First-principles data

LaMgGa4 (P6/mmm) by r2SCAN+rVV10 → density 6.07 g/cm³, energy above competing phases 15 meV/atom, cohesive energy 3.53 eV/atom, states at Fermi level 0.29 per eV per atom
CsGdBeTe3 (Cmcm) by DFT (r2SCAN) → shear modulus 10 GPa, Young's modulus 25 GPa